DFT results

We ran LAK on r²SCAN geometries on an O atom (bonded to 1 In and 2 Ga; 2.28 Å from the defect) at interstitial H (charge -1; as H on metal; nearest metals Ga at 1.7 Å, Ga at 1.8 Å, Ga at 2.5 Å, In at 2.8 Å and Ga at 3.2 Å) in a-InGaZnO4 (cooling rate 270 K/ps) (remark: such values missed their lab check; a learned potential made the glass; usually not the lowest form at this charge; includes a lasting rearrangement of the glass) and found that its quadrupole coupling C_Q of ¹⁷O is 4.95 MHz. When an O atom (bonded to 2 In and 2 Zn at 2.04 to 2.15 Å) in amorphous In-Ga-Zn oxide (In:Ga:Zn = 2:1:1) (defect-free, quenched sample 4) is calculated with LAK on r²SCAN geometries (remark: such values missed their lab check; a learned potential made the glass; the sign means little, as η is near 1), the quadrupole coupling C_Q of ¹⁷O is 3.51 MHz. When an O atom (bonded to 3 In; 3.51 Å from the defect) at interstitial H (charge -1; as a hydroxyl; nearest metals Zn at 2.7 Å, Ga at 2.7 Å, Zn at 2.7 Å, In at 2.8 Å and In at 3.0 Å) in amorphous In-Ga-Zn oxide (In:Ga:Zn = 4:2:3) is calculated with HSE06 on r²SCAN geometries (remark: such values missed their lab check; a learned potential made the glass; metals trap two of the electrons, and in HSE06 such forms are almost never as stable as charge +1; includes a lasting rearrangement of the glass), the quadrupole coupling C_Q of ¹⁷O is 5.84 MHz.